Computed values

alpha-Si₃N₄ by r²SCAN → magnetic moment per atom 0.0 μB/atom
Mn2FeCoNi2 (P4mm) by r²SCAN → magnetic moment per atom 2.4 μB/atom